Task: estimate the DFT-r2SCAN result for Au2Ga on InAlP2(001).
Answer: interfacial energy 0.44 J/m2

Q: What does DFT-r2SCAN give for Nb on AlSb(110)?
A: The interfacial energy is 0.65 J/m2.

Q: What does DFT-r2SCAN give for Al on CdZnTe2(001)?
A: The interfacial energy is 0.82 J/m2.

Q: What does DFT-r2SCAN give for ScZn₁₂ on a GaAs (110) substrate?
A: The interfacial energy is 0.62 J/m2.

Task: estimate the DFT-r2SCAN result for HfRh3 on GaSb(110).
Answer: interfacial energy 0.38 J/m2

Task: estimate the DFT-r2SCAN result for Mo₃Si on a ZnS (001) substrate.
Answer: interfacial energy 1.91 J/m2

Q: What does DFT-r2SCAN give for Rh₃Se₈ on a 3C-SiC (001) substrate?
A: The interfacial energy is 1.32 J/m2.

Task: estimate the DFT-r2SCAN result for HfMo₂ on a CdZnTe₂ (001) substrate.
Answer: interfacial energy 0.73 J/m2

Task: estimate the DFT-r2SCAN result for Cr₃Ge on a GaAs (001) substrate.
Answer: interfacial energy 1.82 J/m2

Task: estimate the DFT-r2SCAN result for TiN on a BeTe (001) substrate.
Answer: interfacial energy 1.40 J/m2

Task: estimate the DFT-r2SCAN result for TiC on O-terminated diamond(001).
Answer: interfacial energy -4.54 J/m2

Q: What does DFT-r2SCAN give for YB2 on O-terminated diamond(001)?
A: The interfacial energy is -5.23 J/m2.

Task: estimate the DFT-r2SCAN result for Ag on an InAlP₂ (110) substrate.
Answer: interfacial energy 0.81 J/m2

Q: What does DFT-r2SCAN give for Tl on a ZnSe (001) substrate?
A: The interfacial energy is 0.18 J/m2.

Q: What does DFT-r2SCAN give for LaSi on a Si (001) substrate, with interfacial Ca?
A: The interfacial energy is 0.38 J/m2.

Q: What does DFT-r2SCAN give for ZrGa₂ on an InAs (110) substrate?
A: The interfacial energy is 0.76 J/m2.